Computed values

- Cu2S (P43212): HSE06 + spin-orbit coupling undoped conductivity over relaxation time (900 K) 0.00027 ×10¹⁸ per Ω m s
- ZnPdTeO6 (P-31c): r2SCAN + spin-orbit coupling undoped conductivity over relaxation time (c, 900 K) 0.00019 ×10¹⁸ per Ω m s
- K2S5 (P212121): r2SCAN + spin-orbit coupling undoped conductivity over relaxation time (c, 900 K) 6e-05 ×10¹⁸ per Ω m s
- AuInS2 (P63/mmc): HSE06 + spin-orbit coupling undoped conductivity over relaxation time (900 K) 0.00016 ×10¹⁸ per Ω m s
- tetragonal LaBiOS2: HSE06 + spin-orbit coupling undoped conductivity over relaxation time (a, 300 K) 2.8e-05 ×10¹⁸ per Ω m s
- BaAgNbS4 (P21/m): r2SCAN + spin-orbit coupling undoped conductivity over relaxation time (best conducting, 900 K) 6.4e-05 ×10¹⁸ per Ω m s, undoped conductivity over relaxation time (second, 900 K) 5.3e-05 ×10¹⁸ per Ω m s, undoped conductivity over relaxation time (third, 900 K) 3.6e-05 ×10¹⁸ per Ω m s
- Ba2P7Cl (P21/m): HSE06 + spin-orbit coupling undoped conductivity over relaxation time (900 K) 2.7e-05 ×10¹⁸ per Ω m s
- Sr3P14 (P21/c): r2SCAN + spin-orbit coupling undoped conductivity over relaxation time (best conducting, 900 K) 6.9e-05 ×10¹⁸ per Ω m s, undoped conductivity over relaxation time (second, 900 K) 3.3e-05 ×10¹⁸ per Ω m s, undoped conductivity over relaxation time (third, 900 K) 2.3e-05 ×10¹⁸ per Ω m s
- Nb5Ga13 (Cmmm): r2SCAN + spin-orbit coupling (remark: The undoped crystal's own electrons and holes change the coefficient by 10 μV/K or more up to 10²¹ per cm³ at 300 K, up to 10²¹ at 600 K and up to 10²¹ at 900 K, and the second set's often at heavier doping and lower temperature too. Those values hang on the overlap, and on giving electrons and holes the same relaxation time. HSE06 gives these bands no gap) undoped conductivity over relaxation time (a, 300 K) 160 ×10¹⁸ per Ω m s, undoped conductivity over relaxation time (a, 600 K) 160 ×10¹⁸ per Ω m s, undoped conductivity over relaxation time (a, 900 K) 160 ×10¹⁸ per Ω m s, undoped conductivity over relaxation time (b, 300 K) 80 ×10¹⁸ per Ω m s, undoped conductivity over relaxation time (b, 600 K) 79 ×10¹⁸ per Ω m s, undoped conductivity over relaxation time (b, 900 K) 78 ×10¹⁸ per Ω m s
- BaLaAuSe2S (Cmcm): HSE06 + spin-orbit coupling undoped conductivity over relaxation time (a, 900 K) 1.8e-05 ×10¹⁸ per Ω m s, undoped conductivity over relaxation time (b, 900 K) 9.8e-06 ×10¹⁸ per Ω m s, undoped conductivity over relaxation time (c, 900 K) 6.7e-06 ×10¹⁸ per Ω m s
- Ca4SiN4 (P21/c): r2SCAN + spin-orbit coupling (remark: The holes are so heavy that they may hop rather than move in bands, which the calculation assumes) undoped conductivity over relaxation time (best conducting, 900 K) 0.00014 ×10¹⁸ per Ω m s, undoped conductivity over relaxation time (second, 900 K) 9.9e-05 ×10¹⁸ per Ω m s, undoped conductivity over relaxation time (third, 900 K) 6.5e-05 ×10¹⁸ per Ω m s
- Al3BC (P63/mmc): r2SCAN + spin-orbit coupling (remark: The undoped crystal's own electrons and holes change the coefficient by 10 μV/K or more up to 10¹⁸ per cm³ at 600 K and up to 10¹⁹ at 900 K, and the second set's often at heavier doping and lower temperature too. Those values hang on the gap, and on giving electrons and holes the same relaxation time. r2SCAN usually makes a gap too narrow. HSE06 gives these bands a gap of 0.99 eV) undoped conductivity over relaxation time (a, 300 K) 6e-06 ×10¹⁸ per Ω m s, undoped conductivity over relaxation time (c, 300 K) 2.1e-06 ×10¹⁸ per Ω m s